r²SCAN+rVV10 predicts that rhombohedral Lu₄Ca₃O₉ (R3) has a compression modulus of 137 GPa.
r²SCAN gives monoclinic NbPrO₄ (C2/c) a compression modulus of 110 GPa.
r²SCAN gives Y2HfCu4Ge4 (Immm) a compression modulus of 119 GPa.
r²SCAN predicts that tetragonal Ga₁₂HfY₃ (P4/mmm) has a compression modulus of 79 GPa.
r²SCAN gives monoclinic Ta₂CuTe₄ (C2/m) a compression modulus of 68 GPa.
r²SCAN predicts that tetragonal Ga₅PdTm (P4/mmm) has a compression modulus of 89 GPa.
r²SCAN gives orthorhombic ZrY₂O₅ (Pnma) a compression modulus of 187 GPa.
r²SCAN+rVV10 gives tetragonal AlGa₃P₄ (I4̄2m) a compression modulus of 91 GPa.
r²SCAN+rVV10 predicts that Rh2Se9Cl6 (I41/a) has a compression modulus of 18 GPa.
r²SCAN+U gives double perovskite CoCa₂TeO₆ a compression modulus of 147 GPa.
r²SCAN predicts that monoclinic WV₁₅C₈ (Cm) has a compression modulus of 243 GPa.
r²SCAN gives rhombohedral Ru₃Te₈ (R3̄) a compression modulus of 67 GPa.
r²SCAN gives tetragonal AgLaCa₂F₈ (I4/mmm) a compression modulus of 83 GPa.
r²SCAN predicts that tetragonal AlMg₃₀NaO₃₂ (P4/mmm) has a compression modulus of 166 GPa.
r²SCAN gives hexagonal InZr₃C₂ (P6₃/mmc) a compression modulus of 147 GPa.
r²SCAN predicts that hexagonal InSc₂S (P6₃/mmc) has a compression modulus of 82 GPa.